Simulation summary

Calculations on a W atom (bonded to 1 H at 1.86 Å and 10 W at 2.66 to 3.23 Å; bonded to the added H; 2.1 Å into the electrode from the electrode's outer plane) at interstitial H (3.3 Å into the electrode from the electrode's outer plane) in a stack of monoclinic HfO₂(010) sandwiched between W(110) electrodes with 5.6 additional O atoms/nm² with LAK ΔSCF on r2SCAN geometries (remark: atoms' shifts narrowly missed their lab check; one small model of the interface) yield a W 4f chemical shift relative to the same atom in the absence of the defect of 0.13 eV.

With PBEsol ΔSCF on HSE06+D3(BJ) geometries, we obtain for a W atom (bonded to 5 S at 2.37 to 2.40 Å; 2.3 Å from the defect's centre; 3.0 Å into the monolayer WS2 from the other interface) at an S vacancy (charge 0; 1.5 Å into the monolayer WS2 from the interface) in a stack of amorphous HfO₂ on single-layer WS₂ (remark: atoms' shifts narrowly missed their lab check; one small model of the interface) a W 4f chemical shift relative to the same atom in the absence of the defect of -0.08 eV, an initial-state contribution to the W 4f core-level shift relative to the same atom without the defect of -0.01 eV and a final-state (screening) contribution to the W 4f binding energy shift relative to the same atom in the defect-free structure of -0.07 eV.